{"compound": "Cs2HgSn3S8", "space_group": "P212121", "method": "r²SCAN+rVV10 shifted to the HSE06 gap", "static index of refraction (electronic only)": 2.24, "ε_∞": 5.01, "optical constant n at 589 nm": 2.38, "static electronic birefringence": 0.037, "Δn at 589 nm": 0.043, "direct-transition absorption onset at α = 1 × 10⁴ cm⁻¹ [eV]": 2.65}
{"compound": "tetragonal CoZnGe", "space_group": "P4/nmm, no. 129", "method": "r²SCAN", "calculated band gap E_g [eV]": 0.00}
{"compound": "monoclinic Cs3NaV2Br9", "space_group": "C2/m, no. 12", "method": "r²SCAN+U+rVV10", "formation energy per atom [eV atom⁻¹]": -1.60}
{"compound": "triclinic C16H16O4S", "space_group": "P-1, no. 2", "method": "r²SCAN+rVV10", "formation energy per atom [eV atom⁻¹]": -0.24}